DFT results

Hf3ZnN (No. 63), element: Hf by r2SCAN, with a core hole → average Hf 4f7/2 binding energy (core-hole method) 14.18 eV, largest Hf 4f7/2 core-level shift between any two sites 0.05 eV